rev-vdW-DF2 run on bare Ag(111), ordered monolayer of the alcohol C12H26O (R-OH → RO* + ½ H2, R = dodecyl), 4.63 molecules per nm², 1 per cell finished: number of tail bonds in the gauche conformation = 0 per cell, mean molecule–substrate bond count = 3 per molecule, average length of the bonds between the molecule's oxygen and surface silver = 2.31 Å
DFT-PBEsol run on (101)-oriented α-cristobalite SiO2 with 2.4 O–TMS and 2.4 OH surface groups per 100 Å², band of the C-H stretch of CH3 bonded to Si (one mode per cell) at the reacting site after the step O-H* + HfCl4 → O-HfCl3* + HCl, 1.6 nm² cell (remark: one of several forms of this termination; the product may have lower forms) finished: bond length averaged over the stretching bonds = 1.104 Å
HISS run on an N vacancy with added O near the interface of Si3N4 on Si(001), 2.1 Å into the amorphous Si3N4 from interface 1 (remark: one site in one model; one charge is only metastable; the same calculation in HSE06 missed its lab check) finished: (+1/0) charge transition level above the Si VBM = 1.78 eV
rev-vdW-DF2 run on bare NiAl(110), ordered monolayer of the phosphonic acid C4H11O3P (R-PO(OH)2 → RPO3* + H2, R = butyl), 3.46 molecules per nm², 2 per cell (remark: not checked against measurements; the molecules pull a cation off the surface, and may etch it) finished: per-molecule reaction energy ΔEr (from the uncoated surface and gaseous reactant, ΔEr < 0 favorable) = -3.15 eV, areal reaction energy ΔE/A (uncoated surface and gas as reference, ΔE < 0 favorable) = -10.9 eV/nm²
r2SCAN+rVV10 run on unsupported (001) nanosheet comprising 6 cationic layers of orthorhombic Pca21-Hf0.5Zr0.5O2, polar axis c, Hf and Zr in alternate planes, 1×2 cell, with 2 × (OH⁻ added on the positive face and H⁺ added on the negative face), doped with 2 Ga for Hf and 1 O vacancy per 53 Å² cell, dopants in the outermost cation layer at the polarization's negative face (remark: not checked against measurements; includes a lasting rearrangement of the host; sensitive to the arrangement of H; the k-mesh can miss a band edge) finished: ionisation energy of the positively polarised face = 6.62 eV, ionization energy (IE) at the face with negative polarization charge = 5.63 eV, χ (P⁺ surface) = 2.94 eV, Eea (negatively polarised face) = 1.96 eV, calculated electronic band gap (counting any surface states) = 3.67 eV
r2SCAN ΔSCF on r2SCAN+rVV10 geometries run on hydroxyl-terminated α-Al2O3(0001) at a bridging OH coverage of 15.3 nm⁻², O atom (in C5CrO5; bonded to C; 2.7 Å above the adsorbate-free surface's top heavy atom; one of 4 alike) of the adsorbed product of the step Cr(CO)6 → Cr(CO)5* + CO, coverage 0.73 per nm² (remark: its lab check passed, but had no case like this; the product may have lower forms) finished: EB(O 1s) (adsorbate-free surface E_vac = 0, calibrated to one experimental line) = 537.81 eV, O 1s binding energy shift relative to the substrate peak = 3.57 eV, O 1s initial-state shift vs. the substrate line = 3.64 eV, final-state relaxation term in BE(O 1s) − BE(substrate O 1s) = -0.07 eV
DD-r2SCAN run on polar orthorhombic hafnium dioxide (Pca21), lanthanum on the hafnium site paired with carbon on the oxygen site, in its lowest form at each charge (remark: not checked against measurements) finished: (0/+1) charge transition level above the VBM = 3.51 eV, pressure coefficient of the (+1/0) charge transition level with respect to the valence band edge = 5 meV/GPa, d[EC − ε(+1/0)]/dP = 7 meV/GPa
DD-PBE0 run on Cl occupying the oxygen site in amorphous 2:3:1 In-Ga-Zn oxide, at an O site originally bonded to Ga at 1.83 Å, In at 2.01 Å, In at 2.33 Å (remark: a learned potential made the glass; not checked against measurements; one site in one model) finished: Fermi level, counted upwards from the conduction band minimum, at which the ion takes two electrons and parts into a neutral O vacancy and a distant ion (charge +1) = -0.77 eV
DFT-r2SCAN run on VC (Fm-3m), F migration by the interstitial mechanism, at rest F takes a site of C and pushes that atom out, at the highest saddle for diffusion in three dimensions, F next to 2 V, host C displaced off the lattice sites (remark: run without spin, though r2SCAN would give the crystal moments; rough, from a coarse k-mesh) finished: Ω_rel = 21.6 Å³
binary-encounter-Bethe (BEB) theory on G0W0 levels//ωB97X-D3(BJ) run on gaseous FeCpH(CO)2, name: dicarbonyl(cyclopentadienyl)hydridoiron (remark: not checked against measurements) finished: maximum total electron-impact ionization cross section = 21.7 Å², electron energy at the peak of the ionisation cross section = 87 eV
DFT-r2SCAN run on elemental silicon-I, interstitial chlorine atom paired with substitutional arsenic, net spin 1 μB at charge +1 and 0 μB at charge 0, in a metastable form at charge +1 (remark: it has rearranged away from the named sites; one charge is never the lowest (negative U); one charge would lose its carrier to a band; such barriers missed their lab check, and real ones can be far lower) finished: classical barrier for hole capture at charge state 0 (configuration-coordinate diagram) = 0.08 eV
r2SCAN ΔSCF on r2SCAN+rVV10 geometries run on bare W(110), C atom (bonded to H and 2 C, and to 2 W of the surface) of intact adsorbed RuCp2, coverage 0.88 per nm² (remark: its lab check passed, but had no case like this; partly dissociated, with a bond stretched by over 18%) finished: C 1s binding energy (referenced to the Fermi level, calibrated to one measured line) = 284.40 eV
DFT-r2SCAN run on non-crystalline In-Ga oxide of metal composition In:Ga = 1:2, O atom (bonded to 1 In and 2 Ga; 2.32 Å from the defect) at interstitial H (charge -1; as a hydroxyl; nearest metals Ga at 2.4 Å, Ga at 2.6 Å, In at 2.6 Å, Ga at 2.7 Å and In at 3.0 Å) (remark: not checked against measurements; a learned potential made the glass; metals trap two of the electrons, and in HSE06 such forms are almost never as stable as charge +1; without the cell's charged background, about 0.2 eV higher per unit of positive charge; with the core hole its sign may differ) finished: initial-state ΔBE(O 1s) vs. the O mean in the defect-free film = -0.24 eV, O 1s binding energy shift in the initial-state approximation, relative to the same atom without the defect = -0.19 eV
DFT-r2SCAN run on Mn substituting for Ni at the Σ5 (310)[001] symmetric tilt grain boundary in fluorite NiSi2, substituting on the most compressed Ni site, one solute atom per 0.92 nm² (remark: not checked against measurements) finished: segregation energy from substitutional solution in the NiSi2 bulk (negative when the solute is bound) = 1.13 eV
r2SCAN+rVV10 with HSE06 band edges run on Ge4SeS3 (P-1), O on Se's site, an ordered alloy, in the growth that favours it most, with chemical potentials relative to the elements of -2.85 eV for O and -0.48 eV for Se (remark: not checked against measurements) finished: formation energy (charge 0, Fermi level at VBM) = 0.94 eV, formation energy (charge -2, Fermi level at VBM) = 4.07 eV, defect formation energy E^f for a mid-gap Fermi level = 0.94 eV
r2SCAN-D4/SMD//B3LYP-D4 run on aqueous-phase water attack that cleaves the Si-O bond of a low-k carbon-doped oxide model (the Si(CH3)(OH)2-OSiH3 cluster), 2 further explicit waters, in pure water, associative path (remark: this method missed its lab check) finished: G_rel of the reactant complex (RC) at 25 °C, with the infinitely separated reactants set to zero = 9.1 kJ mol⁻¹, ΔG_TS1 vs. isolated reactants (Si–O bond making plus 2 H transfers, T = 25 °C) = 92.9 kJ mol⁻¹, free energy of intermediate 1 (adduct) at 25 °C with respect to the separated reactants = 94.5 kJ mol⁻¹, Gibbs free energy change from the separated reactants to the second intermediate, an adduct, at 25 °C = 55.3 kJ mol⁻¹, free-energy change from the separated reactants to the third transition state at 25 °C (breaking of the Si-O bond and transfer of 3 H) = 99.4 kJ mol⁻¹, Gibbs free energy of the product complex relative to the separated reactants at 25 °C = 19.5 kJ mol⁻¹
HISS run on anatase titania, scandium on the titanium site, net spin 0 μB at charge +1 and 1 μB at charge 0 (remark: the same atoms are lower as another defect; the spin is unsure; may be a broken-symmetry spin state; the host itself traps this carrier about as well; this method missed its lab check) finished: (0/+1) charge transition level above the VBM = 1.26 eV, donor ionization energy (0/+1) = 3.20 eV
r2SCAN+rVV10 run on polar orthorhombic (Pca21) Hf0.5Zr0.5O2 with Ca on 3.12% of the cation sites, compensating vacancies on 1.56% of the O sites and uncompensated vacancies on 1.56% of the O sites, stress-free, one quasi-random Zr16Hf15CaO62 cell finished: theoretical density = 7.988 g/cm3, effective frequency of the polar phonons = 301 cm⁻¹
DFT-HSE06 run on V_Si near the Si2N2O/Si(001) interface, 0.9 Å into the Si from interface 2, at a site bonded to 1 N + 1 O + 2 Si (remark: one site in one model; the carrier is trapped on other atoms nearby) finished: net spin polarization N↑ − N↓ in charge state -1 = 1 μ_B, closest O···Si approach across the vacancy at charge state -1 = 1.69 Å, largest atomic Hirshfeld spin population, on Si, charge state -1 = 0.48 μ_B
r2SCAN+rVV10 run on an SnS-type monolayer of SnGeSeTe (Ge and Te above, Sn and Se below), relaxed from a polar start (remark: not checked against measurements) finished: effective charge per metal atom averaged over the polar displacement = 5.7 e
r2SCAN+rVV10 run on Y-doped wurtzite AlN with Y on 8.33% of cation sites, (0001) film at -2% biaxial strain, one quasi-random Al44Y4N48 cell, lowest unconstrained path found for polarization reversal in 48 formula units finished: V/N_cation at the transition state = 21.75 Å³, (c/a)_TS = 1.681, calculated electronic band gap (at the transition state) = 3.80 eV
DD-RSH-CAM run on Al3InP4 (P-43m), lanthanum on the aluminum site, an ordered alloy (remark: less sure for a partly filled d or f shell) finished: (0/+1) charge transition level above the VBM = 0.15 eV, donor ionization energy (0/+1) = 2.40 eV
DFT-HSE06 run on 4H-carborundum, vacancy on the silicon sublattice paired with carbon on the silicon site, in its lowest form at each charge (remark: the spin is unsure; not checked against measurements) finished: V_rel (q = -1, EF = VBM) = -7.0 Å³, relaxation volume ΔV_rel of the -1 charge state, Fermi energy at the conduction band edge = -7.4 Å³, linear strain dependence of the formation energy under in-plane biaxial tension on (001), defect charge -1, Fermi level pinned at the valence band edge = 224 meV/%, strain sensitivity of the defect formation energy under [100] uniaxial tensile stress, signed minimum over orientations (q = -1, Fermi level at VBM) = 85 meV/%, maximum strain derivative of the defect formation energy over orientations, uniaxial tension along [100], charge state -1, Fermi level at the VBM = 95 meV/%
DFT-r2SCAN run on B_i near the SiO2/Si(001) interface in model 2, 0.6 Å into the Si from interface 1, bonded to 2 O + 1 Si at charge +1, bonded to 2 O + 1 Si at charge -1, Fermi level at the VBM of Si, against α-rhombohedral B (remark: one site in one model; includes a wider rearrangement of the stack; not converged with the cell's size; not checked against measurements) finished: defect formation energy in charge state +1 = 1.14 eV, defect formation energy in charge state 0 = 1.25 eV, defect formation energy in charge state -1 = 2.16 eV
HSE06 on r2SCAN geometries run on non-crystalline In-Zn oxide of metal composition In:Zn = 5:1, O atom (bonded to 3 In and 1 Zn; 3.41 Å from the defect) at interstitial H (charge -1; as a hydroxyl; nearest metals Zn at 2.2 Å, In at 2.3 Å, In at 2.6 Å, In at 2.8 Å and In at 3.4 Å) (remark: such values missed their lab check; a learned potential made the glass; it may ionize in a larger cell; metals trap two of the electrons, and in HSE06 such forms are almost never as stable as charge +1) finished: nuclear quadrupole coupling constant C_Q of ¹⁷O = 2.49 MHz
DFT (LDA) run on rutile TiO2 with 1 Ti replaced by In and 1 by Ta in a supercell of 16 formula units, lowest arrangement found, stress-free, space group Cm, the ideal rutile cell's axes a ≤ b (remark: the same calculation in r2SCAN+rVV10 missed its lab check; the rutile cell can't hold a distortion that may lower it; functionals disagree on how polar it is; the cell is polar, so this may be a frozen ferroelectric's response; undoped rutile TiO2 comes out much too soft) finished: frequency of the soft mode polarized along a = 51 cm⁻¹, ω_soft (E ∥ b) = 51 cm⁻¹, soft phonon frequency for polarization along c = 38 cm⁻¹, relative weight of the soft mode in the phonon part of the permittivity (E ∥ a) = 0.11, soft-mode dielectric strength normalised to the sum over all polar phonons (E ∥ b) = 0.11, relative contribution of the soft mode to the lattice dielectric constant along c = 0.80
r2SCAN+rVV10 run on shorted FeCAP made of (001)-oriented Pca21 Hf0.5Zr0.5O2 and (111)-oriented, nitrogen-terminated TiN electrodes, 8 cation planes thick, ordered alloy, rock-salt TiN strained to fit the film, abrupt single-domain model, polarization counted from cubic fluorite, with 1/2 O removed for each outermost cation at its top interface (remark: not checked against measurements; an electrode reconstructed; such voltages were far off in lab checks, mostly with the wrong sign) finished: (φn^top − φn^bottom)/e at zero displacement field = -0.72 V
RPBE run on O3≡Si• dangling bond near the SiO2/Si0.5Ge0.5(001) interface, with the Si0.5Ge0.5 pseudomorphically strained to Si, 3.6 Å into the amorphous SiO2 from interface 2, total charge 0, reaction: Si-H + HF → Si-F + H2 (remark: one path at one site in one model; the reactants have a lower arrangement; not checked against measurements) finished: E(initial) w.r.t. isolated passivated site (q = 0) + gas-phase HF = 0.56 eV
LAK on r2SCAN geometries run on non-crystalline Ga-Zn oxide of metal composition Ga:Zn = 1:1, Ga atom (bonded to 4 O at 1.81 to 1.89 Å) (the lower in coupling of 2 such), defect-free, quenched sample 6 (remark: such values missed their lab check; a learned potential made the glass) finished: quadrupole interaction constant C_Q of the ⁷¹Ga nucleus = -20.7 MHz
ωB97M-V/C-PCM//B3LYP-D4 run on H3PO4-mediated Si–N bond cleavage in the Si(OH)3-NHSi(NH2)3 cluster model of SiN_x in water, 3 further explicit waters, etchant at 1 mol/L, associative path (remark: this method missed its lab check; in ωB97M-V/SMD it lies below a neighboring minimum, so is no barrier from that side) finished: G(TS2) − G(separated reactants) for the Si–N bond-breaking step at 25 °C = -7.7 kJ mol⁻¹
DFT-r2SCAN run on antipolar o-ZrO2 (Pbca) with 18.8% Pr cation substitution compensated by 4.69% vacancies on the O sublattice, stress-free, one quasi-random Zr26Pr6O61 cell (remark: not checked against measurements; 4f levels left out) finished: calculated electronic band gap (counting any defect levels) = 4.05 eV
rev-vdW-DF2 run on PtSSe (Se-Pt-S from the bottom) on SnS2 bilayer with the SnS2 layer on AbC and the PtSSe layer on BcA sites, sites lettered from the bottom, anions in capitals, strained to a common lattice (remark: not checked against measurements) finished: potential step (top vacuum minus bottom vacuum) = -650.3 mV, interlayer shear mode of rigid layers = 18.8 cm⁻¹, out-of-plane rigid-layer mode frequency = 31.3 cm⁻¹